Computed values

OH-terminated α-cristobalite SiO₂(101) with 4.9 single Si-OH groups per nm², band of the O-H stretch of OH bonded to Si and Sn (one mode per cell) at the reacting site before the step Sn-O-H* + HfCl4 → Sn-O-HfCl3* + HCl (earlier: SnCl4 binds at O-H and loses Cl as HCl, then H2O replaces the grafted group's Cl with OH, releasing HCl (three times)), 1.6 nm² cell
functional: GGA-PBEsol
remark: not checked against measurements
surface-normal component of the infrared intensity per cell: 16 km/mol